Calculated properties

crystal, case, method, remark, result
(101) surface of α-cristobalite SiO2 with a single-silanol density of 4.9 nm⁻², "etch step (*CH2)(*O)2SiF + HCl(g) → (*CH2)(*O)SiClF + *OH (HCl breaking the Si-O back bond; CH2 in place of one of the site's O neighbours), 1.63 nm² surface cell", r²SCAN+rVV10, charges from the smooth valence density, Bader charge on the reacting O in the TS -1.53 e; Bader charge on the reacting Si in the TS 3.06 e; Bader charge on the reacting Cl in the TS -0.73 e; Bader charge on the reacting H in the TS 0.68 e
a-Al2O3 with an OH site density of 7.2 sites/nm², "reaction O-H* + Mo(PhEt)2 → O-Mo(PhEt)(PhEt·H)* (Mo(PhEt)2 = bis(ethylbenzene)molybdenum) at a full inhibitor layer of bis(dimethylamino)dimethylsilane (bound by SiMe2(NMe2)2 + H* → SiC4H12N* + C2H7N; 1.8 per nm²), 1.11 nm² supercell", r²SCAN+rVV10, a spectator ligand has slipped on or left its metal; an unconfirmed saddle; one patch of a glass that a learned potential made; the slab has a lower form, Bader charge on the reacting O atom in the transition state -1.44 e; Bader charge on the reacting H atom in the transition state 0.25 e; Bader charge on the reacting Mo atom in the transition state 1.36 e; Bader charge on the reacting C atom in the transition state -0.21 e